| Formula | Space group | System | Theory | Remark | Formation energy E_f [eV] |
|---|---|---|---|---|---|
| InGaAl2O6 | R3 | neutral Ga vacancy, 40-atom cell, from the pure elements | PBEsol+D3(BJ) | doubtful: it includes the strain energy of another functional's geometry | 9.25 |
| B2 MgAu | Pm-3m, no. 221 | Mg_Au×, magnesium-rich, 32 atoms/cell | SCAN | doubtful: it includes the strain energy of another functional's geometry | -0.84 |
| Mg3Zn2O5 | R-3m | neutral O vacancy (next to 6 Mg), 40-atom cell, from the pure elements | r2SCAN+D4 | - | 7.49 |
| Pb₃ZrTi₂O₉ | P4mm, no. 99 | V_Ti× (site 2 of 2), 30-atom supercell, elemental reference states | GGA-PBE | - | 12.78 |
| GaAl₂As₃ | P3m1, no. 156 | As_Ga×, 24-atom supercell, elemental reference states | r2SCAN meta-GGA | - | 2.35 |
| rock-salt TiN | - | Hᵢ×, titanium-rich, 32 atoms/cell | r2SCAN meta-GGA | - | 2.47 |
| TiTaNbC₃ | P3m1, no. 156 | Nb_Ti×, 24-atom supercell, elemental reference states | GGA-PBE | - | 0.58 |
| Hf3InN4 | Pm-3m | neutral Hf vacancy, 64-atom cell, from the pure elements | PET-MAD-S 1.6 (machine-learned potential) | - | 1.67 |
| Si₃CGe₂ | Cm, no. 8 | Ge_Si× (next to 1 C), 30-atom supercell, elemental reference states | revPBE | doubtful: it includes the strain energy of another functional's geometry | 0.51 |
| cubic TiC | - | V_Ti×, titanium-rich, 32 atoms/cell | RPBE | doubtful: it includes the strain energy of another functional's geometry | 8.34 |
| AlInO₃ | R3c, no. 161 | V_O×, 40-atom supercell, elemental reference states | r2SCAN+D3(BJ)-ATM | - | 5.35 |
| NbW₃Se₈ | Pmm2, no. 25 | V_Se× (site 1 of 4), 24-atom supercell, elemental reference states | GGA-PBEsol | doubtful: it includes the strain energy of another functional's geometry | 2.90 |
| B1 ScP | - | Hᵢ×, scandium-rich, 32 atoms/cell | r2SCAN meta-GGA | doubtful: it includes the strain energy of another functional's geometry | 0.79 |
| fcc La | Fm-3m, no. 225 | V_La×, 36-atom supercell, elemental reference states | GGA-PBEsol | - | 1.48 |
| Ga₂AlAs₂Sb | Imm2, no. 44 | V_Ga× (next to 4 As), 30-atom supercell, elemental reference states | GGA-PBEsol | doubtful: it includes the strain energy of another functional's geometry | 3.30 |
| Be₃CS | P3m1, no. 156 | Oᵢ×, 35-atom supercell, -1.2% in-plane biaxial strain, (0001)-oriented in the ordered crystal's frame, pure-element reservoirs | revPBE+D3(BJ) | doubtful: it includes the strain energy of another functional's geometry | -1.44 |
| Pd | I4/mmm, no. 139 | Bᵢ×, (001) biaxial strain ε = +1%, 27-atom cell, relative to the pure elements | r2SCAN meta-GGA | - | -1.17 |
| In2GaSb3 | P3m1 | neutral Sb vacancy (next to 4 In), 24-atom cell, from the pure elements | GGA-PBE | - | 1.98 |
| Ga₃AlP₂As₂ | R3m, no. 160 | V_P× (site 2 of 2), 32-atom supercell, elemental reference states | WC | doubtful: it includes the strain energy of another functional's geometry | 3.17 |
| WNbS₃Te | P3m1, no. 156 | V_W×, 24-atom supercell, elemental reference states | r2SCAN+rVV10 | - | 5.81 |
| NbWSe₂Te₂ | P-6m2, no. 187 | Nb_W×, 24-atom supercell, elemental reference states | vdW-DF-cx | doubtful: it includes the strain energy of another functional's geometry | -1.62 |
| VMoN₂ | P-3m1, no. 164 | neutral antisite vanadium on the Mo sublattice, 36-atom supercell, elemental reference states | GGA-PBEsol | doubtful: it includes the strain energy of another functional's geometry | -1.06 |
| TaSiC₂ | R3m, no. 160 | Hᵢ×, 28-atom supercell, elemental reference states | r2SCAN meta-GGA | - | 0.26 |
| CaZnF₄ | I4₁/a, no. 88 | V_F×, 24-atom supercell, elemental reference states | SevenNet-l3i5 (machine-learned potential) | - | 5.37 |
| YPdAl | P31m, no. 157 | V_Al×, 27-atom supercell, elemental reference states | GGA-PBEsol | - | 2.04 |
| RhNiAs | P4/nmm | neutral H interstitial, 24-atom cell, from the pure elements | GGA-PBEsol | - | 1.03 |
| PtPd₂ | P-3m1, no. 164 | V_Pt×, palladium-rich, 24 atoms/cell | PET-MAD-S 1.6 (machine-learned potential) | - | 1.05 |
| Ta₂V₃Mn | R-3m, no. 166 | Mn_Ta×, 24-atom supercell, elemental reference states | r2SCAN meta-GGA | doubtful: it includes the strain energy of another functional's geometry | 1.32 |
| CaF₂ | I4/mmm, no. 139 | Fᵢ×, 24-atom supercell at +1.5% equibiaxial strain parallel to (001), Ca-rich growth conditions | GGA-PBEsol | - | 6.96 |
| Sc₃AlN₄ | P-43m, no. 215 | Al_Sc×, 32-atom supercell, elemental reference states | DFT-LDA | - | 0.79 |
| Sc₂GaAlN₄ | R3m, no. 160 | V_N× (next to 3 Al and 3 Ga), 32-atom supercell, elemental reference states | GGA-PBE | - | 2.20 |
| GeSi7 | Pm | neutral Ge vacancy (site 2 of 2), 32-atom cell, Ge-rich | rev-vdW-DF2 | doubtful: it includes the strain energy of another functional's geometry | 3.17 |